{"formula": "a 3-layer stack of MoSe2 in AbA BcB CaC stacking", "case": "sites lettered from the bottom, anions in capitals, doped by two symmetric gates, carriers at 300 K, atoms held fixed", "xc": "rev-vdW-DF2 with spin-orbit coupling", "remark": "not checked against measurements", "fraction of holes in layer 1 from the bottom at p = 3×10¹³ cm⁻²": 0.18, "fraction of holes in layer 2 from the bottom at p = 3×10¹³ cm⁻²": 0.51, "fraction of holes in layer 3 from the bottom at p = 3×10¹³ cm⁻²": 0.32, "fraction of holes in layer 1 from the bottom at p = 1×10¹³ cm⁻²": 0.15, "fraction of holes in layer 2 from the bottom at p = 1×10¹³ cm⁻²": 0.56, "fraction of holes in layer 3 from the bottom at p = 1×10¹³ cm⁻²": 0.29}
{"formula": "amorphous In-Ga-Zn oxide (In:Ga:Zn = 1:3:2)", "case": "O atom (bonded to 1 In, 1 Ga and 2 Zn at 1.84 to 2.19 Å), defect-free, quenched sample 2", "xc": "HSE06 on r2SCAN geometries", "remark": "such values missed their lab check; a learned potential made the glass", "oxygen-17 quadrupolar coupling C_Q [MHz]": -2.86}
{"formula": "non-crystalline Ga-Zn oxide of metal composition Ga:Zn = 2:1", "case": "metal atom (of those within 4 Å) whose 1s level changes most at an O vacancy (charge +2)", "xc": "LAK ΔSCF on r2SCAN geometries", "remark": "not checked against measurements; a learned potential made the glass; without the cell's charged background, about 0.2 eV higher per unit of positive charge; some sites include a lasting rearrangement of the glass", "mean Zn 2p core-level binding-energy shift over 4 Zn sites (relative to the Zn mean in the defect-free film) [eV]": 0.20, "minimum Zn 2p core-level binding-energy shift over 4 Zn sites (relative to the Zn mean in the defect-free film) [eV]": -0.42, "Zn 2p core-level shift (CLS) from the mean Zn 2p BE of the defect-free film, maximum across the 4 sites that are Zn [eV]": 0.55}
{"formula": "zinc-blende GaAs", "sg": "F-43m", "case": "N on As's site, neutral, 1e20 defects/cm³", "xc": "HSE06 (partly with r2SCAN force constants) + T-matrix and Boltzmann transport", "remark": "the same calculation in r2SCAN missed its lab check", "average phonon-defect relaxation rate 1/τ at 0.5 THz, force-constant change only [ns⁻¹]": 0.0014, "average phonon-defect relaxation rate 1/τ at 1 THz, force-constant change only [ns⁻¹]": 0.063, "average phonon-defect relaxation rate 1/τ at 1.5 THz, force-constant change only [ns⁻¹]": 0.88, "average phonon-defect relaxation rate 1/τ at 2 THz, force-constant change only [ns⁻¹]": 7.8, "average phonon-defect relaxation rate 1/τ at 3 THz, force-constant change only [ns⁻¹]": 68, "average phonon-defect relaxation rate 1/τ at 4 THz, force-constant change only [ns⁻¹]": 16}
{"formula": "free pair of neutral boron and tin atoms", "case": "head-on impact, CM-frame energies, lowest electronic state obtained", "xc": "scalar-relativistic CCSD(T)", "remark": "not checked against measurements", "distance of closest approach at 1 eV [Å]": 1.633, "distance of closest approach at 3 eV [Å]": 1.536, "distance of closest approach at 10 eV [Å]": 1.348, "distance of closest approach at 30 eV [Å]": 1.107, "distance of closest approach at 100 eV [Å]": 0.829, "distance of closest approach at 300 eV [Å]": 0.613}
{"formula": "a-HfO₂ with a surface OH coverage of 6.7 per nm²", "case": "(cyclopentadienyl)tris(dimethylamido)hafnium adsorbed on a full inhibitor layer of methanethiol (bound by MeSH + OH* → CH3S* + H2O; 3.3 per nm²), 1.19 nm² periodic slab, gas held at 10 Pa", "xc": "transition-state theory on optB88-vdW//r2SCAN+rVV10", "remark": "not checked against measurements; one patch of a glass that a learned potential made; with estimated vibrations", "lg θeq for molecular adsorption at 250 °C, with no reactions considered": -4.0}
{"formula": "wurtzite gallium nitride", "case": "pair made of a hydrogen interstitial and a fluorine substitutional on nitrogen (Hᵢ–F_N), charge +1, atom: N with 4 Ga at 1.91 to 1.97 Å, 3.3 Å from the defect", "xc": "r2SCAN ΔSCF", "remark": "such values missed their lab check", "N 1s XPS chemical shift relative to the defect-free host [eV]": 0.65, "N 1s initial-state CLS vs. defect-free bulk [eV]": 0.67, "screening contribution to the N 1s binding-energy shift with respect to the pristine crystal [eV]": -0.02}
{"formula": "non-crystalline In-Ga oxide of metal composition In:Ga = 1:1", "case": "Ga atom (bonded to 5 O at 1.82 to 2.15 Å), quenched structure 1, no defects", "xc": "LAK on r2SCAN geometries", "remark": "such values missed their lab check; a learned potential made the glass", "⁷¹Ga quadrupolar coupling constant C_Q [MHz]": -19.5}
{"formula": "Ta–I bond scission of TaI* to Ta* + I* over the Al termination of Al₃Ta(110)", "xc": "RPBE//rev-vdW-DF2", "energy barrier for the surface reaction from the adsorbed initial state [eV]": 0.81}
{"formula": "dissociation of adsorbed C₂H₅ into adsorbed CH₃ and CH₂ on the Si-terminated Mo₃Si(110) surface", "xc": "rev-vdW-DF2", "remark": "not checked against measurements", "ΔrE for separately adsorbed species [eV]": 0.30}
{"formula": "gas-phase dissociation SiCl2(NMe3) → SiCl(NMe3) + Cl", "xc": "B2GP-PLYP-D3(BJ)//ωB97X-D3(BJ)", "remark": "not checked against measurements", "bond dissociation energy at 0 K [eV]": 4.40}
{"formula": "reaction Al(CH3CH(CH2)CH3)2(iPr-amd)* → Al(CH3CH(CH2)CH3)(iPr-amd)* + CH3CH(CH2)CH3* on Al/Ni-terminated NiAl(110)", "case": "iPr-amd: N,N'-diisopropylacetamidinate", "xc": "harmonic transition-state theory on optB88-vdW//rev-vdW-DF2", "remark": "the same calculation in rev-vdW-DF2 missed its lab check on barriers", "log10 of the forward rate constant in s⁻¹ at 200 °C": 1.0, "log10 of the forward rate constant in s⁻¹ at 300 °C": 2.8, "log10 of the forward rate constant in s⁻¹ at 400 °C": 4.2, "lg(k_rev/s⁻¹) at 300 °C, site-normalised, unit coverages": 1.3, "log10 γ at 300 °C, γ = reaction probability per gas-surface collision": -4.7}
{"formula": "B–O bond scission of BO* to B* + O* over the Al termination of Al₃Ti(110)", "xc": "harmonic transition-state theory on RPBE//rev-vdW-DF2", "remark": "the surface itself rearranges", "lg(k_rev/s⁻¹) at 300 °C, site-normalised, unit coverages": 5.5}
{"formula": "O adatom on a freestanding GaS monolayer", "xc": "rev-vdW-DF2", "remark": "the same atoms are lower as another defect; not checked against measurements", "binding energy of the free neutral atom to the sheet (positive if bound) [eV]": 3.37}
{"formula": "wet-etch step in which NH₃ in water breaks the Si-O bond of the SiO₂ cluster model Si(OSiH₃)F₂-OSiH₃", "case": "1 M etchant, 3 more waters treated explicitly, associative channel", "xc": "ωB97M-V/C-PCM//B3LYP-D4", "remark": "this method missed its lab check", "Gibbs free energy change for forming the third intermediate (adduct) from the isolated reactants at 25 °C [kJ mol⁻¹]": 46.2, "ΔG(isolated reactants → Si–O cleavage TS4) at 25 °C [kJ mol⁻¹]": 50.6, "Gibbs free energy change from the separated reactants to the product complex at 25 °C [kJ mol⁻¹]": 28.8}
{"formula": "amorphous phase of HfSiO₄", "case": "one Ar atom, diffusion bottleneck of a single cell, in an Hf3Si4O7 ring, centered 1.53 Å from the closest atom of the guest-free glass, closest contact d(Ar–O) = 2.58 Å", "xc": "r2SCAN+rVV10", "remark": "not checked against measurements; a learned potential made the glass", "gas permeation barrier, taken as the maximum insertion energy along the easiest path through the glass with respect to the free gas [eV]": 2.15, "bottleneck energy of the easiest diffusion path through the glass, relative to the most stable site [eV]": 2.41, "ZPVE contribution to the permeation energy barrier [eV]": 0.02}